Calculated properties

HSE06-D3(BJ)//r2SCAN+rVV10 run on bare InAs(111)B surface in its (2×2) phase, reaction Al(CH3)3(g) → Al(CH3)2* + CH3* (dissociative adsorption) at two atoms of one trimer (bare As and bare As), 1.92 nm² cell (remark: r2SCAN+rVV10 missed its lab check on barriers; other bonds change too) finished: reverse barrier = 0.10 eV
HISS run on an O vacancy near the interface of Al2O3 on As-terminated GaAs(001), 2.5 Å into the amorphous Al2O3 from interface 1, the upper As-terminated (001) face of GaAs against Al2O3, total charge +1, reaction: H in the O vacancy → the vacancy + H on a nearby anion (remark: one path at one site in one model; the products have a lower arrangement; not checked against measurements) finished: reverse barrier = 0.80 eV, reaction energy (final less initial state) = 1.50 eV
HSE06 run on Ge dangling bond backed by two Si and one Ge near the interface of SiO₂ on relaxed Si₀.₇₅Ge₀.₂₅(001), 0.9 Å into the Si0.75Ge0.25 from interface 1, total charge 0, reaction: Ge• + NH3 → Ge-NH2 + H (remark: one path at one site in one model; the bonds that change differ from those named; the released atom ends up bonded, not free; not checked against measurements) finished: reverse barrier = 0.05 eV
RPBE//r2SCAN+rVV10 run on AlN(10-10) (clean surface), etch step *AlCl + HCl(g) → *AlCl-Cl + H (on 1 N), where Cl is shared with Al (HCl splitting its H-Cl bond; once the site has reacted with 1 HCl), 0.93 nm² cell (remark: not checked against measurements; a barrierless path may exist; a higher saddle may lie on the way; other bonds change too; the molecule first splits at other atoms; the product isn't quite the equation's; the saddle covers only a later part of the step; the saddle covers only part of the step) finished: reverse barrier = 0.06 eV
HSE06-D3(BJ)//r2SCAN+rVV10 run on (001) surface of monoclinic HfO₂, hydroxylated with 7.6 bridging OH per nm², reaction O-H* + O-SiH(NMe2)2* → (O)2SiH(NMe2)* + HNMe2 (later ligand exchange; following O-H* + SiH(NMe2)3 → O-SiH(NMe2)2* + HNMe2; the grafted Si is bonded to one O of the surface), 1.06 nm² cell (remark: r2SCAN+rVV10 missed its lab check on barriers; a higher saddle may lie on the way; a lower path may exist; the by-product is still bonded) finished: reverse barrier (from the adsorbed products) = 0.53 eV
RPBE//r2SCAN+rVV10 run on bare cubic TaN(100), distorted, reaction BH3 → BH2* + H* (dissociative adsorption), 1.54 nm² cell (remark: r2SCAN+rVV10 missed its lab check on barriers; a structure isn't fully relaxed; its electronic state is in doubt; the ideal slab's distortion is peculiar to this cell) finished: reverse barrier = 0.03 eV
HSE06-D3(BJ)//r2SCAN+rVV10 run on amorphous SiO2 with 4.1 OH per nm², etch step (*O)2SiF2 + HF(g) + NH3(g) → (*O)SiF3 + *OH + NH3(g) (HF breaking the Si-O back bond, with NH3 as the proton's relay), at a site where one Si atom starts bonded to F at 1.58, F at 1.58, O at 1.59, O at 1.61 Å, 1.45 nm² cell (remark: r2SCAN+rVV10 missed its lab check on barriers; a barrierless path may exist; a higher saddle may lie on the way; one patch of a glass that a learned potential made; one site of one small amorphous model; the product is barely a minimum; the reference surface relaxed to a lower form; the saddle covers only a later part of the step; the saddle covers only part of the step; the surface is metastable, as it has a lower form) finished: reverse barrier (from the adsorbed products) = 0.04 eV
RPBE//r2SCAN+rVV10 run on hydroxylated anatase TiO2(001), with 4.7 terminal OH per nm², reaction OH* + MeSO3H → O3SMe* + H2O (surface group's replacement), 1.28 nm² cell (remark: not checked against measurements; a higher saddle may lie on the way; the saddle covers only a later part of the step; the saddle covers only part of the step) finished: reverse barrier (from the adsorbed products) = -0.06 eV
rev-vdW-DF2//r2SCAN+rVV10 run on 4H-SiC(0001) surface with each topmost Si atom terminated by one H atom, etch step (*C)SiF3 + HF(g) → *CH + SiF4(g) (HF breaking the last Si-C back bond; once the site has reacted with 2 HF), 0.98 nm² cell (remark: r2SCAN+rVV10 missed its lab check on barriers; a higher saddle may lie on the way; may include the relief of strain in an etched pit; on the hexagonally stacked one of this polytype's two terraces; other bonds change too; the saddle covers only a later part of the step; the saddle covers only part of the step) finished: reverse barrier (from the adsorbed products) = 4.34 eV
HSE06 run on Ga DB (As_2O back-bonded) near Al₂O₃/In₀.₅Ga₀.₅As(001) with cation termination, 0.5 Å into the In0.5Ga0.5As from interface 2, the lower cation-terminated (001) face of In0.5Ga0.5As against Al2O3, total charge 0, reaction: Ga-H → bare Ga + H on a nearby anion (remark: one path at one site in one model; the products have a lower arrangement; not checked against measurements) finished: reverse barrier = 0.34 eV, reaction energy (final less initial state) = 0.85 eV
HSE06-D3(BJ)//r2SCAN+rVV10 with a CCSD(T) cluster correction run on H-Si(100) surface (2×1, 1 H on each dimer atom), etch step (*Si)2(*SiH)Si• + SF4(g) → (*Si)2(*SiH)SiF + SF3(g) (the dangling bond taking F from SF4), 1.18 nm² cell (remark: this method missed its lab check on barriers; its electronic state is in doubt; semilocal DFT tends to lower or remove radicals' barriers) finished: reverse barrier (from the adsorbed products) = 2.03 eV
r2SCAN+rVV10 run on near-interface trivalent silicon (two Si back bonds, one O back bond), SiO₂ on Si(001), 1.2 Å into the Si from interface 1, total charge 0, reaction: Si-H + HCl → Si-Cl + H2 (remark: one path at one site in one model; not checked against measurements) finished: reverse barrier = 2.24 eV
rev-vdW-DF2//r2SCAN+rVV10 run on bare Ir(111) facet, reaction O2 → O* + O* (dissociative adsorption), 1.02 nm² cell (remark: r2SCAN+rVV10 missed its lab check on barriers; its electronic state is in doubt) finished: reverse barrier = 1.20 eV
rev-vdW-DF2//r2SCAN+rVV10 run on Ru(10-10) whose terrace holds 1.1 F atoms per nm², etch step *RuO2F + *F → RuO2F2(g) (the Ru is an adatom, and takes F from the terrace), 0.92 nm² cell (remark: not checked against measurements; a higher saddle may lie on the way; its electronic state is in doubt; r2SCAN+rVV10's magnetism here may be an artefact) finished: reverse barrier (from the adsorbed products) = 0.21 eV
RPBE//r2SCAN+rVV10 run on bare Co(0001), reaction Cu(acac)2 → Cu(acac)* + acac* (dissociative adsorption), 0.84 nm² cell (remark: r2SCAN+rVV10 missed its lab check on barriers; a barrierless path may exist; a higher saddle may lie on the way; crowded by its periodic images; the saddle covers only a later part of the step; the saddle covers only part of the step) finished: reverse barrier = 0.50 eV
RPBE//r2SCAN+rVV10 run on Cl-passivated Si(001)-(2×1), reaction SiH4(g) + Cl* → SiH3* + HCl(g) (exchange with a surface group; the two bonds swap partners) at a surface Ge atom next to Si, 2.36 nm² cell (remark: not checked against measurements; a higher saddle may lie on the way; other bonds change too; the saddle covers only a later part of the step; the saddle covers only part of the step) finished: reverse barrier (from the adsorbed products) = 1.10 eV
r2SCAN+rVV10 run on unpassivated Cu₂O(111) surface, etch step COF2(g) → COF (on 1 Cu and 1 O) + F (on 2 Cu), with the surface's Cu-Cu formed, and Cu-Cu, Cu-Cu, Cu-O and Cu-O parted (COF2 breaking its C-F bond), 1.24 nm² cell (remark: not checked against measurements; the path starts from an adduct; the reference surface relaxed to a lower form; the saddle covers only a later part of the step; the saddle covers only part of the step; the surface is metastable, as it has a lower form) finished: reverse barrier = 1.34 eV
rev-vdW-DF2//r2SCAN+rVV10 run on a-Si₃N₄ (NH₂ areal density = 4.3 nm⁻², NH areal density = 4.3 nm⁻²), etch step (*N)3SiF + HCl(g) → (*N)2SiClF + *NH (HCl breaking the Si-N back bond), at the Si that starts bonded to F at 1.61, N at 1.74, N at 1.74 and N at 1.75 Å, whose 1.74 Å bond breaks, 1.16 nm² cell (remark: r2SCAN+rVV10 missed its lab check on barriers; a higher saddle may lie on the way; its edge-sharing tetrahedra may be unusually reactive; one patch of a glass that a learned potential made; one site of one small amorphous model; the saddle covers only a later part of the step; the saddle covers only part of the step; the surface is metastable, as it has a lower form) finished: reverse barrier = 1.60 eV
ωB97M-V//r2SCAN+rVV10 run on bare bixbyite-type In₂O₃(111), ligand transfer O* + NbF5 → O-NbF4* + F*, which hands F to a top In atom (originally bonded to 5 O), 1.78 nm² cell (remark: not checked against measurements; a higher saddle may lie on the way; includes a rearrangement of the surface) finished: reverse barrier = 0.66 eV
r2SCAN run on SiO₂ layer on Si₀.₅Ge₀.₅(001) strained to match silicon in-plane, Si dangling bond (backed by two Si and one Ge, a centre of the Pb family) near the interface, 0.9 Å into the Si0.5Ge0.5 from interface 1, total charge 0, reaction: Si• + H2O → Si-OH + H (remark: one path at one site in one model; the bonds that change differ from those named; the released atom ends up bonded, not free; may include a change elsewhere in the stack; not checked against measurements) finished: reverse barrier = 1.14 eV
HSE06-D3(BJ)//r2SCAN+rVV10 run on H-terminated Ge(111) (one H per surface Ge atom), etch step (*Ge)2Ge(OH)2 + H2O(g) + NH3(g) → (*Ge)Ge(OH)3 + *GeH + NH3(g) (H2O breaking the Ge-Ge back bond, with NH3 as the proton's relay; once the site has reacted with 1 H2O), 1.25 nm² cell (remark: r2SCAN+rVV10 missed its lab check on barriers; a higher saddle may lie on the way; the saddle covers only a later part of the step; the saddle covers only part of the step) finished: reverse barrier (from the adsorbed products) = 1.06 eV
HISS run on O vacancy near the interface of a SiO₂ layer on the polar faces of Al₀.₂₅Ga₀.₇₅N, 3.0 Å into the amorphous SiO2 from interface 1, the metal face, (0001), of Al0.25Ga0.75N against SiO2, total charge 0, reaction: Si-Si + H2O → Si-OH + H-Si (remark: one path at one site in one model; may include a change elsewhere in the stack; more than one step, with one saddle converged; not checked against measurements) finished: reverse barrier = 3.01 eV
HSE06-D3(BJ)//r2SCAN+rVV10 run on hydroxylated wurtzite ZnO(10-10), with 3.0 terminal OH, 3.0 bridging OH and 3.0 H2O per nm², reaction O-H* + ZrCp(NMe2)3 → O-Zr(C5H5)(NMe2)2* + HNMe2 (first ligand exchange), 1.34 nm² cell (remark: r2SCAN+rVV10 missed its lab check on barriers; a higher saddle may lie on the way; the saddle covers only a later part of the step; the saddle covers only part of the step; the saddle may be that of another motion) finished: reverse barrier (from the adsorbed products) = 0.79 eV
RPBE//r2SCAN+rVV10 run on bare monoclinic ZrO2(-111), ligand transfer O* + COF2 → O-COF* + F*, which hands F to a top Zr atom (originally bonded to 6 O), 1.33 nm² cell (remark: not checked against measurements; a higher saddle may lie on the way; a lower path may exist; the ligand ends on another atom; the saddle covers only a later part of the step; the saddle covers only part of the step) finished: reverse barrier = 1.49 eV
r2SCAN+rVV10 run on MgO(100) (clean surface), etch step SF4(g) → F (on 1 Mg) + SF3 (on 2 Mg and 1 O), with the surface's Mg-O parted (SF4 breaking its S-F bond), 1.41 nm² cell (remark: not checked against measurements; a barrierless path may exist; the path starts from an adduct; the saddle covers only a later part of the step; the saddle covers only part of the step) finished: reverse barrier = 0.09 eV
HSE06-D3(BJ)//r2SCAN+rVV10 run on H-covered InN(0001) surface, reaction NH3(g) + H* → NH2* + H2(g) (exchange with a surface group; the molecule's H atom bonds to the surface group's H atom, and the rest of the molecule stays on the surface) at a surface In atom, H on three top atoms in four, 1.30 nm² cell (remark: not checked against measurements; a higher saddle may lie on the way; the barrier may be largely the molecule's release from another site; the saddle covers only a later part of the step; the saddle covers only part of the step; the saddle may be that of another motion) finished: reverse barrier (from the adsorbed products) = 0.31 eV
RPBE//r2SCAN+rVV10 run on bare Ta(110) facet, reaction NMe2* → MeN=CH2* + H* (ligand's decomposition on a metal; following HNMe2 → NMe2* + H), 1.23 nm² cell (remark: other bonds change too; the saddle may be that of another motion; the starting surface has a lower form) finished: reverse barrier = 2.55 eV
RPBE//r2SCAN+rVV10 run on GaN(10-10) (clean surface), etch step CCl4(g) → CCl3 (on 2 Ga) + Cl (on 1 Ga), where the CCl3 is held only through its Cl, with no bond from its C to the surface (CCl4 breaking its C-Cl bond), 0.99 nm² cell (remark: not checked against measurements; a far lower form of the product probably exists; a structure isn't fully relaxed; the path was followed in a higher electronic state) finished: reverse barrier = 0.07 eV
r2SCAN run on N-Ga3 dangling bond near the polar GaN/SiO₂ interfaces, 0.9 Å into the GaN from interface 2, the N face, (000-1), of GaN against SiO2, total charge 0, reaction: N-H → bare N + H on a nearby anion (remark: one path at one site in one model; the products have a lower arrangement; not checked against measurements) finished: reverse barrier = 0.13 eV, reaction energy (final less initial state) = 0.96 eV
r2SCAN+rVV10 run on bare α-Al₂O₃(1-102) slab, etch step *AlCl2 + HCl(g) → *AlCl2-Cl + H (on 1 Cl) (HCl splitting its H-Cl bond; once the site has reacted with 2 HCl), 1.22 nm² cell (remark: not checked against measurements; a lower path may exist; other bonds change too; the product isn't quite the equation's) finished: reverse barrier = 0.38 eV
r2SCAN+rVV10 run on a regular Si-O bond near the interface of SiO2 on 4H-SiC(11-20), 0.2 Å into the 4H-SiC from interface 1, total charge 0, reaction: Si-O + H2O → Si-OH + H-O (remark: one path at one site in one model; may include a change elsewhere in the stack; the products have a lower arrangement; not checked against measurements) finished: reverse barrier = 1.45 eV, reaction energy (final less initial state) = 2.01 eV
HSE06-D3(BJ)//r2SCAN+rVV10 run on unpassivated NiO(100) surface, etch step SF4(g) → F (on 1 Ni) + SF3 (on 2 Ni and 1 O), with the surface's Ni-O parted (SF4 breaking its S-F bond), 1.38 nm² cell (remark: not checked against measurements; no Hubbard U; the path starts from an adduct; the saddle covers only a later part of the step; the saddle covers only part of the step) finished: reverse barrier = 0.23 eV